Simulation summary

At the HSE06 level, an O vacancy near the interface of amorphous SiO2 on β-Ga2O3(-201) (2.9 Å into the β-Ga2O3 from interface 1, at a site bonded to 4 Ga) (remark: one site in one model; shallow levels aren't counted) shows a stable charge with the Fermi level at the VBM of β-Ga2O3 of 2 e and a stable charge with the Fermi level at the CBM of β-Ga2O3 of -2 e.

At the r²SCAN on HSE06 geometries level, Ir_Zr in baddeleyite (ZrO2) (charge +2, spin 3/2, about C1 symmetry, nucleus: O with 1 Ir at 1.93 Å and 2 Zr at 2.14 Å, 1.93 Å from the atom with the most spin) shows a quadrupole coupling eQVzz/h of ¹⁷O of -5.04 MHz and a net spin on the atom (in its Voronoi cell) of 0.130 electrons.

According to rev-vdW-DF2, N2O* → NO* + N* on Mo(110) precovered with 1.7 C6H6/nm² (1.75 nm² of surface per periodic cell) (remark: this method missed its lab check on clean surfaces' barriers; the barrier may be too high, as the path starts above the reactants' lowest state; the layer rearranges into a higher form than its reference, and a lower one may exist; a lower path, on which other bonds change too, may exist) has a reverse activation barrier from the separately adsorbed products of 2.94 eV and an energy of the transition state relative to the gas-phase reactant of -2.23 eV.

At the r2SCAN level, near-interfacial V_O in an amorphous La2O3/HfO2 bilayer, both layers amorphous (1.2 Å deep in a-HfO2 from interface 2, bonded to 3 Hf and 1 La, for EF at the valence band edge of a-La2O3 and O2 molecules as the reservoir) (remark: one site in one model; not checked against measurements) shows a formation energy (charge +1) of 3.31 eV and a formation energy (charge 0) of 6.52 eV.